Computed values

## tetragonal yttrium hafnium nitride Y₂HfN₃ (space group I4/mmm, tetragonal), bismuth-on-yttrium substitution, 1 in 10
PBEsol results
substitution energy: 5.86 eV

## (110) tetragonal Ag-In compound AgIn₅ surface (space group P4/mmm, tetragonal), 4.6 Å film
r2SCAN results
average distance from each atom to its closest neighbor: 3.032 Å
slab thickness between the outermost nuclei: 2.529 Å
shortest interatomic contact: 2.754 Å

## BeZnS2, (010) film, about 12 Å thick ({10-10} on the underlying hexagonal axes), with Se for the outermost S
HSEsol results
calculated E_g^dir: 3.730 eV

## monoclinic titanium niobium nitride Ti₄Nb₃N₇ (space group C2/m, monoclinic)
PBEsol results
mean density of states in a window of roughly ±0.4 eV centred on E_F: 0.401 states/eV per atom

## trigonal Ti₂MoC₂Si (space group P3m1, trigonal), neutral molybdenum on the titanium site (site 3 of 4), 48-atom cell
GAM results
mean density of states in a window of roughly ±0.4 eV centred on E_F: 0.423 states/eV per atom

## Ge5Si9C2 (space group Pm), In substituting for Si (site 4 of 9), 1 in 18
PET-OMAD-S (machine-learned potential) results
substitution energy: 1.41 eV

## (110) cubic Pd-Cu-Zn-Al compound PdCuZnAl surface (space group F-43m, cubic), 4.2 Å film
PBEsol results
remark: doubtful: the k-mesh, or the interpolation on it, may be too coarse
mean density of states in a window of roughly ±0.2 eV centred on E_F: 0.558 states/eV per atom

## kotulskite (palladium monotelluride) (space group P6₃/mmc, hexagonal)
LDA results
mean density of states in a window of roughly ±0.2 eV centred on E_F: 0.494 states/eV per atom
mean Fermi speed: 5.836 10⁵ m/s

## rhombohedral Ba-Rh-In compound BaRh₂In (space group R-3m, rhombohedral)
r2SCAN results
a-axis length: 4.646 Å
c: 16.61 Å
mass density: 7.348 g/cc
average distance from each atom to its closest neighbor: 2.757 Å
shortest interatomic contact: 2.690 Å

## AgC4N3 (space group Cm), Se substituting for C (site 3 of 3), 1 in 16
HSE06+D3(BJ) results
calculated max. energy gap near E_F: 1.835 eV
calculated E_LUMO − E_HOMO: 1.817 eV

## Sr4Se3Te (space group I4/mmm)
HSE06 results
bulk modulus K: 41 GPa

## La3Au3Al4Ga2 (space group Cm)
r2SCAN results
mean density of states in a window of roughly ±0.4 eV centred on E_F: 0.477 states/eV per atom
formation energy referenced to the R-3m phases of LaAuGa₂ and LaAuAl₂: -0.027 meV per atom

## SrSn2Se3 (space group P-3m1), neutral Sn vacancy, 24-atom cell, from the pure elements
r2SCAN results
ΔE_f: 1.12 eV

## Li2PtAl (space group F-43m), neutral Li-on-Pt antisite, 64-atom cell, from the pure elements
r2SCAN results
remark: doubtful
ΔE_f: 2.68 eV

## hexagonal Ba-Mg-Sn compound Ba₂Mg₆Sn₃ (space group P-62m, hexagonal)
SevenNet-l3i5 (machine-learned potential) results
atomic volume: 30.4 Å3/atom

## (001) orthorhombic strontium lanthanum oxide Sr₂La₂O₅ surface (space group Cmce, orthorhombic), 13.6 Å film
HSE06 results
average distance from each atom to its closest neighbor: 2.347 Å
slab thickness between the outermost nuclei: 12.39 Å
shortest interatomic contact: 2.284 Å

## (100) tetragonal barium iron rhodium arsenide BaFeRhAs₂ surface (space group I-4m2, tetragonal), 4.0 Å film
mTASK results
E_vac − E_F: 3.81 eV

## Mg-Y-Cu compound Mg₃YCu₃, (0001) slab, about 9 Å thick (on the ordered crystal's own axes), with Zn for the outermost Mg
HSE06 results
E_vac − E_F: 3.77 eV

## monoclinic ordered ScP₀.₂₅As₀.₂₅Sb₀.₅ (space group P2/m, monoclinic), tellurium-on-arsenic substitution, 1 in 4
LDA results
remark: doubtful: it includes the strain energy of another functional's geometry
substitution energy: 0.25 eV

## Mg4Zn3 (space group P6/mmm), neutral He interstitial, 42-atom cell, Zn-rich
PBEsol results
ΔE_f: 1.70 eV

## cubic Rb-K-Bi compound RbK₂Bi (space group Fm-3m, cubic), neutral rubidium on the potassium site, 32-atom cell, from the pure elements
LDA results
remark: doubtful: it includes the strain energy of another functional's geometry
ΔE_f: 0.04 eV

## (0001) hexagonal molybdenum indium sulfide Mo₃InS₃ surface (space group P6₃/m, hexagonal), 6.6 Å film
LDA results
remark: doubtful: it includes the strain energy of another functional's geometry
surface energy γ: 1.24 J/m²

## Cd3HgSe4 (space group Pmc21), (110) surface, 11.3 Å film
HLE17 results
calculated band gap: 1.74 eV

## (11-20) trigonal RbGeVCl₆ surface (space group P312, trigonal), 6.5 Å film
PBEsol results
ionization potential: 5.21 eV

## tetragonal Hf-Pd-Cu compound Hf₄PdCu (space group P4/mmm, tetragonal)
r2SCAN results
mean density of states in a window of roughly ±0.4 eV centred on E_F: 0.636 states/eV per atom

## triclinic Mg₂AgAuIn₂Te₆ (space group P1, triclinic)
MACE-MPA-0+D3(BJ) (machine-learned potential) results
isotropic shear modulus μ (Hill approximation): 10.77 GPa
VRH Young's modulus: 29.83 GPa
ω_max(Γ) of the simulation cell: 252.5 1/cm
formation energy referenced to the Cm phases of MgAgInTe₃ and MgAuInTe₃: 0.713 meV per atom
isotropic Poisson ratio (VRH): 0.385
longitudinal sound speed in the polycrystalline material: 3.198 km/s

## CaScCuS2Te (space group Cmcm), neutral Te-on-Cu antisite, 36-atom cell, from the pure elements
PBEsol results
remark: doubtful: the cell, or its vacuum, may be too small for this result
ΔE_f: 3.39 eV

## orthorhombic germanium disulfide (GeS₂) (space group Fdd2, orthorhombic), bismuth-on-germanium substitution (site 1 of 2), 1 in 12
WC results
total spin moment m_s of the cell: 1 Bohr magnetons
highest spin moment of any atom: 0.168 Bohr magnetons

## Hf3S3Se2Te (space group P3m1), As substituting for Te, 1 in 4
r2SCAN+D3(BJ) results
remark: doubtful
substitution energy: 1.01 eV

## monoclinic BiSbS₃ (space group C2/m, monoclinic)
LDA results
remark: doubtful: it includes the strain energy of another functional's geometry
enthalpy of formation: -0.35 eV/atom

## NaCl-type barium oxide, cerium-on-barium substitution, 6.25% Ce
PBEsol results
a-axis length: 5.443 Å
average of the 6 shortest interatomic distances from the doping site: 2.389 Å
per-atom volume change ΔV/V_0: -2.474 %

## Fe-Ga-Al compound FeGa₂Al₆, (10-10) slab, about 12 Å thick (on the ordered crystal's own axes), with Zr for the outermost Al
PBEsol results
net spin moment: 0.10 Bohr magnetons per atom